{"compound": "orthorhombic La₄As₂TeS", "space_group": "Imma, orthorhombic", "system": "neutral vacancy on the Te sublattice, 32-atom cell", "method": "rMS-RPBEl", "density of states within about 0.4 eV of the Fermi level [states/eV per atom]": 0.480}
{"compound": "rhombohedral Hf₄TiV₂N₇", "space_group": "R3m, rhombohedral", "method": "DFT (LDA)", "remark": "not the ground state; doubtful", "density of states within about 0.4 eV of the Fermi level [states/eV per atom]": 0.491}
{"compound": "tetragonal Ba₂Pd₃AgSb₄", "space_group": "P-4m2, tetragonal", "system": "neutral native Ba interstitial, 30-atom cell", "method": "DFT (r2SCAN)", "density of states within about 0.4 eV of the Fermi level [states/eV per atom]": 0.420}
{"compound": "tetragonal TaIr₄Al₅", "space_group": "P4/mmm, tetragonal", "system": "Zr-for-Ta substitution, 1 in 4", "method": "HSE12s", "density of states within about 0.4 eV of the Fermi level [states/eV per atom]": 0.171}
{"compound": "rhombohedral Ca₅Y₃S₈", "space_group": "R-3m, rhombohedral", "system": "neutral vacancy on the Ca sublattice (site 2 of 3), 32-atom cell", "method": "DFT (PBEsol)", "density of states within about 0.4 eV of the Fermi level [states/eV per atom]": 0.228}
{"compound": "tetragonal CaBi", "space_group": "P4/mmm, tetragonal", "method": "SG4", "density of states within about 0.4 eV of the Fermi level [states/eV per atom]": 0.397}
{"compound": "tetragonal Pd₅Ag₂Te", "space_group": "I4mm, tetragonal", "method": "BEEF-vdW", "density of states within about 0.4 eV of the Fermi level [states/eV per atom]": 0.458}
{"compound": "tetragonal SrCaBi₆", "space_group": "P4/mmm, tetragonal", "system": "Ge-for-Bi substitution (next to 8 Bi and 4 Sr), 1 in 24", "method": "hybrid DFT (HSE06)", "remark": "doubtful", "density of states within about 0.4 eV of the Fermi level [states/eV per atom]": 0.437}
{"compound": "monoclinic Pt₅S₂Se₆Te₂", "space_group": "Cm, monoclinic", "method": "HSE06+D3(BJ)", "density of states within about 0.4 eV of the Fermi level [states/eV per atom]": 0.163}
{"compound": "cubic Ca₆VO₈", "space_group": "Fm-3m, cubic", "method": "rev-vdW-DF2+U", "remark": "doubtful: the average over energy may be far from the value at the Fermi level itself, and can even change the other way", "density of states within about 0.4 eV of the Fermi level [states/eV per atom]": 0.268}
{"compound": "CoNi6Ge4", "space_group": "P3m1", "method": "vdW-DF3-opt2", "density of states within about 0.4 eV of the Fermi level [states/eV per atom]": 0.569}
{"compound": "monoclinic Ca₂Mg₉La", "space_group": "C2/m, monoclinic", "system": "Cu-for-Mg substitution (site 3 of 3), 1 in 27", "method": "hybrid DFT (HSE06)", "density of states within about 0.4 eV of the Fermi level [states/eV per atom]": 0.538}